Computed values

At the r2SCAN level, AgI in F-43m (remark: a coarse k-mesh leaves it low) shows an ε∞ of 4.7. In the lab, AgI (F-43m) shows an electronic permittivity of 4.9 (zincblende).

According to r2SCAN, beryllium sulfide in F-43m (remark: a coarse k-mesh leaves it low) has an ε∞ of 4.9.